First-principles data

Q: What does GGA-PBEsol give for Cl_Ni at the (110) twin boundary of MnP-type NiSi (1 solute atom per 0.68 nm²) (remark: not checked against measurements; the solute relaxes over 1 Å off that site)?
A: The segregation energy at the most stable site, relative to a substitutional site in bulk NiSi (negative = favorable segregation) is -1.14 eV.

Task: estimate the r2SCAN meta-GGA result for Cl substituting for Ni at the coincidence interface of Pnma NiSi(010) with Ta-terminated WC-type TaN(0001) (one solute atom per 1.42 nm², matched at 5:19 surface cells, rotated by 7.4°, TaN strained by 3.5% and -3%) (remark: not checked against measurements; an idealized interface, with no sites tried inside the TaN).
Answer: segregation energy at the most stable site, relative to a substitutional site in bulk NiSi (negative = favorable segregation) -3.18 eV